Computed values

PBE predicts that dimanganese silicate (Mn$_{2}$SiO$_{4}$) [Fd-3m] has a calculated least direct gap of 0.99 eV.
HSE06 predicts that Rb$_{2}$AgAuI$_{6}$ [C2/m] has a calculated least direct gap of 1.35 eV.
HSE06 predicts that YAgB$_{4}$S$_{8}$ [C2] has a calculated least direct gap of 3.15 eV.
HSE06 predicts that NaCuS [Pnma] has a calculated least direct gap of 2.72 eV and a density of 2.85 g/cm³.
PBE predicts that cesium orthoborate (Cs$_{3}$BO$_{3}$) [Cmcm] (spin polarisation off) has a calculated least direct gap of 1.48 eV.
HSE06 gives Cs3Li2Hf2Cl13 [C2] a calculated least direct gap of 4.34 eV.
PBE gives PdCl2 [Pnnm] a calculated least direct gap of 1.29 eV.
r2SCANh gives Ba$_{2}$TiSnO$_{6}$ [Fm-3m] a calculated least direct gap of 4.41 eV, a density of 6.72 g/cm³ and an energy above competing phases of -2 meV/atom.
r2SCAN+rVV10 gives rhenium ditelluride (ReTe$_{2}$) [P-1] a calculated least direct gap of 0.77 eV.
HSE06 predicts that K2BeSnTe4 [I-42m] has a calculated least direct gap of 1.72 eV.
HSE06 gives La$_{4}$Cu$_{2}$O$_{4}$Se$_{3}$ [I4/mmm] a calculated least direct gap of 2.78 eV.
HSE06 gives PbB$_{2}$O$_{3}$F$_{2}$ [P31m] a calculated least direct gap of 6.83 eV, a density of 6.05 g/cm³ and an energy above competing phases of -12 meV/atom.
r2SCAN+U predicts that AlCrSbO6 [P42nm, no. 102] has a calculated least direct gap of 0.91 eV.
HSE06 gives CsBeF$_{3}$ [Pnma] a calculated least direct gap of 8.98 eV.
HSE06 gives K$_{2}$LaNpO$_{6}$ [Fm-3m] a calculated least direct gap of 3.16 eV.
HSE06 predicts that SnVF$_{8}$ [C2/m] has a calculated least direct gap of 4.15 eV.
r2SCAN+rVV10 predicts that Tl$_{3}$WO$_{3}$F$_{3}$ [Cm] has a calculated least direct gap of 3.71 eV.
HSE06 predicts that RaSiF$_{6}$ [R-3m] has a calculated least direct gap of 9.53 eV, a density of 5.41 g/cm³ and an energy above competing phases of -141 meV/atom.
HSE06 gives Mg$_{2}$ZnP$_{2}$ [P3m1] a calculated least direct gap of 2.24 eV.
HSE06 predicts that Al$_{3}$B$_{2}$P$_{5}$O$_{20}$ [C2] has a calculated least direct gap of 8.11 eV.
HSE06 gives hafnium(IV) selenite (Hf(SeO$_{3}$)$_{2}$) [P2$_{1}$/c] a calculated least direct gap of 5.69 eV.
HSE06 predicts that RbNa$_{3}$Pt$_{2}$C$_{4}$ [P-3m1] has a calculated least direct gap of 0.81 eV.
PBE gives CrHS2 [I41md] a calculated least direct gap of 1.10 eV.
HSE06 predicts that LaCrOSe [P4/nmm] has a calculated least direct gap of 1.60 eV.
r2SCAN predicts that BaCdSi$_{2}$O$_{6}$ [C2/c] has a calculated least direct gap of 4.38 eV.
PBE gives Cs2PdAs2 [Cmcm] a calculated least direct gap of 1.06 eV.
HSEsol gives Ba$_{2}$SnBr$_{3}$Cl$_{3}$ [P31m] a calculated least direct gap of 4.61 eV, a calculated band gap with spin-orbit coupling of 4.12 eV, a density of 4.69 g/cm³ and an energy above competing phases of 26 meV/atom.
r2SCAN gives NaNiIO$_{6}$ [P312] a calculated least direct gap of 1.85 eV.
HSE06 gives (PBrCl$_{3}$)(I$_{3}$) [P2$_{1}$/m] a calculated least direct gap of 2.26 eV.
HSE06 predicts that Cu$_{6}$NbVSe$_{8}$ [P-42m] has a calculated least direct gap of 2.10 eV.
r2SCAN gives Li$_{2}$CrF$_{4}$ [C2/m] a calculated least direct gap of 2.46 eV.
HSE06 predicts that PbPtF6 [R-3] has a calculated least direct gap of 4.45 eV.